First-principles data

Crystal  Space group  Functional  Result
Yb3Pd2Ga9  Immm  DFT-r2SCAN  n(Ga 4s) per atom summed over filled states 0.9; E_F-referenced center of mass of the occupied Ga 4s partial DOS -6.91 eV; n(Ga 4p) per atom summed over filled states 2.1; E_F-referenced center of mass of the occupied Ga 4p partial DOS -3.37 eV
In2GaSn3  Cmmm  DFT-r2SCAN  n(Ga 4p) per atom summed over filled states 1.8; E_F-referenced center of mass of the occupied Ga 4p partial DOS -4.20 eV; n(Sn 5s) per atom summed over filled states 1.6; E_F-referenced center of mass of the occupied Sn 5s partial DOS -6.47 eV; n(Sn 5p) per atom summed over filled states 2.3; E_F-referenced center of mass of the occupied Sn 5p partial DOS -3.16 eV
Rb2SrCl6  C2/m  r²SCAN+rVV10  n(Rb 4p) per atom summed over filled states 6.0; occupied Rb 4p band center relative to the valence band maximum -8.46 eV; n(Cl 3p) per atom summed over filled states 5.5; occupied Cl 3p band center relative to the valence band maximum -1.22 eV
BaSr4Ca5  P4/mmm  DFT-r2SCAN  n(Ba 5p) per atom summed over filled states 6.0; E_F-referenced center of mass of the occupied Ba 5p partial DOS -14.47 eV
La2CoGeN  P2_1/m  DFT-r2SCAN  n(Ge 4s) per atom summed over filled states 1.4; E_F-referenced center of mass of the occupied Ge 4s partial DOS -8.34 eV; n(Ge 4p) per atom summed over filled states 3.1; E_F-referenced center of mass of the occupied Ge 4p partial DOS -1.99 eV; n(N 2p) per atom summed over filled states 4.0; E_F-referenced center of mass of the occupied N 2p partial DOS -3.49 eV
Zr3AgGa3  C2/m  DFT-r2SCAN  n(Ga 4p) per atom summed over filled states 2.5; E_F-referenced center of mass of the occupied Ga 4p partial DOS -2.49 eV
Ta3Mo2Ir  Cmmm  DFT-r2SCAN  n(Ta 5d) per atom summed over filled states 3.8; E_F-referenced center of mass of the occupied Ta 5d partial DOS -2.83 eV; n(Mo 4d) per atom summed over filled states 5.4; E_F-referenced center of mass of the occupied Mo 4d partial DOS -2.35 eV; n(Ir 5d) per atom summed over filled states 7.8; E_F-referenced center of mass of the occupied Ir 5d partial DOS -3.91 eV
C14H16F5N3O  P-1  r²SCAN+rVV10  n(C 2p) per atom summed over filled states 2.5; occupied C 2p band center relative to the valence band maximum -5.72 eV; n(H 1s) per atom summed over filled states 0.6; occupied H 1s band center relative to the valence band maximum -5.26 eV; n(O 2p) per atom summed over filled states 4.3; occupied O 2p band center relative to the valence band maximum -4.52 eV
VNi5Ga4  P4/mmm  DFT-r2SCAN  n(V 3d) per atom summed over filled states 3.9; E_F-referenced center of mass of the occupied V 3d partial DOS -2.10 eV; n(Ni 3d) per atom summed over filled states 8.9; E_F-referenced center of mass of the occupied Ni 3d partial DOS -2.31 eV; n(Ga 4s) per atom summed over filled states 1.1; E_F-referenced center of mass of the occupied Ga 4s partial DOS -7.90 eV
CeAmS3  Pnma  DFT-r2SCAN  n(Ce 5d) per atom summed over filled states 1.8; n(Ce 4f) per atom summed over filled states 1.2; E_F-referenced center of mass of the occupied Ce 4f partial DOS -0.49 eV; n(Am 6d) per atom summed over filled states 1.9; n(Am 5f) per atom summed over filled states 6.4; E_F-referenced center of mass of the occupied Am 5f partial DOS -0.84 eV
C36H34CoN2O6  P-1  r²SCAN+rVV10  n(C 2p) per atom summed over filled states 2.7; occupied C 2p band center relative to the valence band maximum -5.86 eV; n(O 2p) per atom summed over filled states 4.7; occupied O 2p band center relative to the valence band maximum -4.62 eV
C15H11NO2  P2_1  r²SCAN+rVV10  n(C 2p) per atom summed over filled states 2.7; occupied C 2p band center relative to the valence band maximum -4.70 eV; n(H 1s) per atom summed over filled states 0.7; occupied H 1s band center relative to the valence band maximum -5.49 eV; n(O 2p) per atom summed over filled states 4.6; occupied O 2p band center relative to the valence band maximum -3.67 eV